Computed values

IrSbAs (space group P2_1/c) / r2SCAN+rVV10 / density: 10.92 g/cm³ / energy above competing phases: -30 meV/atom / cohesive energy: 5.01 eV/atom; vs measured: density 11.04 g/cm³ (arsenopyrite, 298 K)
BaMg2Ga2N4 (space group P4/m) / r2SCAN / density: 5.27 g/cm³ / cohesive energy: 4.16 eV/atom